First-principles data

Task: estimate the LDA result for ordered ZrS0.5Se0.5Te (space group P3m1, No. 156).
Answer: average volume per atom 25 Å³/atom

Task: estimate the r2SCAN result for C1 N1 Ta2 (space group P3m1, No. 156).
Answer: average volume per atom 13 Å³/atom

Q: What does HSE06+D3(BJ) give for Sr2SCl2 (space group P-3m1)?
A: The electron band mass is 0.54 m_e.

Task: estimate the r2SCAN+D3(BJ) result for Nb3 Te2 (space group I4/mmm, No. 139) ((001) biaxial strain, ε = +2%).
Answer: electronic DOS in a window of about ±0.2 eV centered on the Fermi energy 0.505 states/eV per atom and mean biaxial stress (tension positive) 5.188 GPa